pristine monoclinic ZrO2(-111), surface Zr atom (bonded to 6 O, and to Cl of the adsorbate; 1.3 Å below the adsorbate-free surface's top heavy atom; one of 4 alike) beside reacted SiCl4 (split into Cl3Si (on O and Zr) and Cl (on Zr)), surface concentration Γ = 0.75 nm⁻² | HSE06 ΔSCF on r²SCAN+rVV10 geometries (remark: its lab check passed, but had no case like this; its calibration, in a metal, may not carry over; other products may be lower; less sure for a transition metal in a compound) | BE(Zr 3d5/2) relative to E_vac of the surface prior to adsorption (single-line experimental calibration) 186.83 eV
hydroxylated (-111) face of monoclinic-phase HfO2 bearing 2.3 terminal and 2.3 bridging OH groups per square nanometer, O atom (in C2H6HfO2; bonded to C and Hf) of the adsorbed product of the step O-H* + O-Hf(OMe)3* → (O)2Hf(OMe)2* + MeOH (earlier: Hf(OMe)4 monomer binds at O-H and loses OMe as MeOH), surface concentration Γ = 0.76 nm⁻² | PBEsol ΔSCF on r²SCAN+rVV10 geometries (remark: not checked against measurements; the product may have lower forms) | E_B(O 1s) − E_B(O 1s of O bonded to C and Hf in Hf(OMe)4 gas) -0.24 eV
Ti(OMe)4 adsorbed on α-quartz SiO2(0001) with 9.7 geminal silanols per nm², molecular adsorbate, areal density 0.70 nm⁻² | r²SCAN+rVV10 | substrate deformation energy E_def,sub 0.33 eV | adsorbate strain energy (distortion/interaction analysis) 0.34 eV | interaction term of the adsorption energy, with adsorbate and surface in their deformed geometries -1.72 eV | E_c^nl contribution to E_ads -0.48 eV
amorphous 2:1:1 indium-gallium-zinc oxide, metal atom (of those within 4 Å) whose 1s level changes most at interstitial H (charge +1) | HSE06 ΔSCF on r²SCAN geometries (remark: not checked against measurements; a learned potential made the glass; some sites include a lasting rearrangement of the glass) | 1-sigma scatter of the In 3d core-electron binding energy shift (ΔCEBE) across 17 sites where the atom concerned is indium 0.32 eV